{"compound": "a shorted capacitor of tetragonal (P4mm) BaTiO3 (001) between Au(001) electrodes", "system": "17 cation planes thick, ending in BaO, fcc Au strained to fit the film, abrupt single-domain model, planes counted from the interface that the polarization points away from", "method": "r²SCAN+rVV10", "remark": "not checked against measurements", "out-of-plane polar cation–anion displacement δz in cation plane 13 [Å]": 0.09, "out-of-plane polar cation–anion displacement δz in cation plane 14 [Å]": 0.11, "out-of-plane polar cation–anion displacement δz in cation plane 15 [Å]": 0.10, "out-of-plane polar cation–anion displacement δz in cation plane 16 [Å]": 0.11, "out-of-plane polar cation–anion displacement δz in cation plane 17 [Å]": 0.12}
{"compound": "a shorted capacitor of tetragonal (P4mm) KNbO3 (001) between Pd(001) electrodes", "system": "17 cation planes thick, ending in KO, fcc Pd strained to fit the film, abrupt single-domain model, planes counted from the interface that the polarization points away from", "method": "r²SCAN+rVV10", "remark": "not checked against measurements", "out-of-plane polar cation–anion displacement δz in cation plane 13 [Å]": 0.07, "out-of-plane polar cation–anion displacement δz in cation plane 14 [Å]": 0.12, "out-of-plane polar cation–anion displacement δz in cation plane 15 [Å]": 0.05, "out-of-plane polar cation–anion displacement δz in cation plane 16 [Å]": 0.14, "out-of-plane polar cation–anion displacement δz in cation plane 17 [Å]": -0.15}
{"compound": "short-circuited SrRuO3/PbTiO3/SrRuO3 (001) capacitor with a tetragonal P4mm film and SrO-terminated electrodes", "system": "tFE = 17 cation layers, TiO2-terminated, film strain εxx = εyy = -3%, cubic perovskite SrRuO3 strained to the FE lattice, sharp interfaces, single domain, layer index starting at the interface at the tail of P", "method": "r²SCAN+rVV10", "remark": "not checked against measurements", "out-of-plane polar cation–anion displacement δz in cation plane 13 [Å]": 0.39, "out-of-plane polar cation–anion displacement δz in cation plane 14 [Å]": 0.47, "out-of-plane polar cation–anion displacement δz in cation plane 15 [Å]": 0.38, "out-of-plane polar cation–anion displacement δz in cation plane 16 [Å]": 0.43, "out-of-plane polar cation–anion displacement δz in cation plane 17 [Å]": 0.32}
{"compound": "short-circuited SrMoO3/PbZr0.5Ti0.5O3/SrMoO3 (001) capacitor with a tetragonal P4mm film and SrO-terminated electrodes", "system": "17 cation planes thick, ending in (Zr,Ti)O2, ordered alloy, cubic perovskite SrMoO3 strained to fit the film, abrupt single-domain model, planes counted from the interface that the polarization points away from", "method": "r²SCAN+rVV10", "remark": "not checked against measurements", "out-of-plane polar cation–anion displacement δz in cation plane 13 [Å]": 0.29, "out-of-plane polar cation–anion displacement δz in cation plane 14 [Å]": 0.39, "out-of-plane polar cation–anion displacement δz in cation plane 15 [Å]": 0.27, "out-of-plane polar cation–anion displacement δz in cation plane 16 [Å]": 0.35, "out-of-plane polar cation–anion displacement δz in cation plane 17 [Å]": 0.17}
{"compound": "shorted PbZr0.5Ti0.5O3-based FeCAP (P4mm phase, (001) orientation) with Ag(001) electrodes", "system": "17 cation planes thick, ending in PbO, ordered alloy, fcc Ag strained to fit the film, single domain, planes counted from the interface that the polarization points away from", "method": "r²SCAN+rVV10", "remark": "not checked against measurements; an interface reacted", "out-of-plane polar cation–anion displacement δz in cation plane 13 [Å]": 0.47, "out-of-plane polar cation–anion displacement δz in cation plane 14 [Å]": 0.35, "out-of-plane polar cation–anion displacement δz in cation plane 15 [Å]": 0.47, "out-of-plane polar cation–anion displacement δz in cation plane 16 [Å]": 0.36, "out-of-plane polar cation–anion displacement δz in cation plane 17 [Å]": 0.43}
{"compound": "shorted KNbO3-based FeCAP (P4mm phase, (001) orientation) with Al(001) electrodes", "system": "17 cation planes thick, ending in KO, fcc Al strained to fit the film, abrupt single-domain model, planes counted from the interface that the polarization points away from", "method": "r²SCAN+rVV10", "remark": "not checked against measurements; an electrode reconstructed", "out-of-plane polar cation–anion displacement δz in cation plane 13 [Å]": 0.00, "out-of-plane polar cation–anion displacement δz in cation plane 14 [Å]": -0.02, "out-of-plane polar cation–anion displacement δz in cation plane 15 [Å]": -0.04, "out-of-plane polar cation–anion displacement δz in cation plane 16 [Å]": -0.04, "out-of-plane polar cation–anion displacement δz in cation plane 17 [Å]": -0.29}
{"compound": "shorted PbTiO3-based FeCAP (P4mm phase, (001) orientation) with Pt(001) electrodes", "system": "21 cation planes thick, ending in PbO, fcc Pt strained to fit the film, abrupt single-domain model, planes counted from the interface that the polarization points away from", "method": "r²SCAN+rVV10", "remark": "not checked against measurements", "out-of-plane polar cation–anion displacement δz in cation plane 13 [Å]": 0.45, "out-of-plane polar cation–anion displacement δz in cation plane 14 [Å]": 0.33, "out-of-plane polar cation–anion displacement δz in cation plane 15 [Å]": 0.45, "out-of-plane polar cation–anion displacement δz in cation plane 16 [Å]": 0.33, "out-of-plane polar cation–anion displacement δz in cation plane 17 [Å]": 0.45, "out-of-plane polar cation–anion displacement δz in cation plane 18 [Å]": 0.33}
{"compound": "short-circuited SrNbO3/KNbO3/SrNbO3 (001) capacitor with a tetragonal P4mm film and NbO2-terminated electrodes", "system": "17 cation planes thick, ending in KO, cubic perovskite SrNbO3 strained to fit the film, abrupt single-domain model, polarity named as it started, planes counted from the interface that the polarization points away from", "method": "r²SCAN+rVV10", "remark": "not checked against measurements; the film lost most of its polarization as it relaxed", "out-of-plane polar cation–anion displacement δz in cation plane 13 [Å]": -0.07, "out-of-plane polar cation–anion displacement δz in cation plane 14 [Å]": -0.14, "out-of-plane polar cation–anion displacement δz in cation plane 15 [Å]": -0.11, "out-of-plane polar cation–anion displacement δz in cation plane 16 [Å]": -0.18, "out-of-plane polar cation–anion displacement δz in cation plane 17 [Å]": -0.19}